Computed values

According to r²SCAN+rVV10 with HSE06 band edges, P on N's site in C17H16N2 (P-1) (site 2i at 0.17 0.87 0.19, in equilibrium with the phases into which the crystal would decompose) has a formation energy with Fermi level at valence band top (charge 0) of 1.11 eV.
At the r²SCAN+rVV10 with HSE06 band edges level, S_i in MoSeS (molybdenum sulfoselenide) (#164) (under the most favorable growth conditions for the defect) (remark: further charges may be stable) shows a formation energy with Fermi level at valence band top (charge 0) of 3.11 eV and a formation energy with Fermi level at valence band top (charge -2) of 5.79 eV.
According to r²SCAN with HSE06 band edges, Zn_i in ceria (cerium(IV) oxide) (#225) (under the most favorable growth conditions for the defect) (remark: further charges may be stable) has a formation energy with Fermi level at valence band top (charge +2) of -2.92 eV and a formation energy with Fermi level at valence band top (charge +1) of 0.16 eV.
According to r²SCAN with HSE06 band edges, V_N in MgCN2 (magnesium carbodiimide) (#194) (under the most favorable growth conditions for the defect) has a formation energy with Fermi level at valence band top (charge +1) of -1.04 eV, a formation energy with Fermi level at valence band top (charge 0) of 2.92 eV, a formation energy with Fermi level at valence band top (charge -1) of 7.38 eV, a formation energy with Fermi level at valence band top (charge -2) of 12.02 eV and a formation energy with Fermi level at valence band top (charge -3) of 17.28 eV.
At the r²SCAN with HSE06 band edges level, V_F in InYF6 (#225) (under the most favorable growth conditions for the defect) shows a formation energy with Fermi level at valence band top (charge +1) of -3.88 eV, a formation energy with Fermi level at valence band top (charge 0) of 2.00 eV and a formation energy with Fermi level at valence band top (charge -1) of 8.30 eV.
At the r²SCAN+rVV10 with HSE06 band edges level, Cr_Sr in ordered SrSe0.75S0.25 (#123) (lattice site 2h, frac. coords 0.5 0.5 0.25, in the growth limit where the defect forms most readily) shows a formation energy with Fermi level at valence band top (charge +2) of 0.58 eV, a formation energy with Fermi level at valence band top (charge +1) of 0.09 eV, a formation energy with Fermi level at valence band top (charge 0) of 1.43 eV and a formation energy with Fermi level at valence band top (charge -1) of 3.79 eV.
According to r²SCAN+rVV10 with HSE06 band edges, Sn vacancy in Ag2ZnSnTe4 (I-4) (in the growth that favours it most) (remark: further charges may be stable) has a formation energy with Fermi level at valence band top (charge +2) of 1.70 eV, a formation energy with Fermi level at valence band top (charge +1) of 1.94 eV, a formation energy with Fermi level at valence band top (charge 0) of 2.00 eV, a formation energy with Fermi level at valence band top (charge -1) of 2.59 eV, a formation energy with Fermi level at valence band top (charge -2) of 3.33 eV and a formation energy with Fermi level at valence band top (charge -3) of 4.15 eV.
At the r²SCAN with HSE06 band edges level, P_Si in Bi2Si3O9 (#176) (under the most favorable growth conditions for the defect) shows a formation energy with Fermi level at valence band top (charge +1) of -2.12 eV, a formation energy with Fermi level at valence band top (charge 0) of 1.82 eV and a formation energy with Fermi level at valence band top (charge -1) of 6.80 eV.
At the r²SCAN with HSE06 band edges level, La_Ca in Ca(SCN)2 (calcium thiocyanate) (#15) (in equilibrium with the competing phases the host would decompose into) (remark: further charges may be stable) shows a formation energy with Fermi level at valence band top (charge +1) of -1.25 eV, a formation energy with Fermi level at valence band top (charge 0) of 2.23 eV, a formation energy with Fermi level at valence band top (charge -1) of 5.57 eV and a formation energy with Fermi level at valence band top (charge -2) of 10.62 eV.
According to r²SCAN with HSE06 band edges, N_O in double perovskite UMgSr2O6 (Wyckoff position 4e (0.18, 0.21, 0.46), at the chemical potential limit most favorable to the defect) (remark: further charges may be stable) has a formation energy with Fermi level at valence band top (charge +3) of 0.67 eV, a formation energy with Fermi level at valence band top (charge +2) of 1.06 eV, a formation energy with Fermi level at valence band top (charge +1) of 2.42 eV, a formation energy with Fermi level at valence band top (charge 0) of 3.76 eV and a formation energy with Fermi level at valence band top (charge -1) of 5.69 eV.
At the r²SCAN+rVV10 with HSE06 band edges level, V_Te in ordered MgTe0.5S0.5 (#156) (under the most favorable growth conditions for the defect) (remark: further charges may be stable) shows a formation energy with Fermi level at valence band top (charge +2) of -0.79 eV, a formation energy with Fermi level at valence band top (charge +1) of -0.06 eV and a formation energy with Fermi level at valence band top (charge 0) of 0.93 eV.
At the r²SCAN with HSE06 band edges level, Tm on Sb's site in CsSb(PO4)2 (P-3) (in the growth that favours it most) (remark: further charges may be stable) shows a formation energy with Fermi level at valence band top (charge -1) of 5.28 eV and a formation energy with Fermi level at valence band top (charge -2) of 7.87 eV.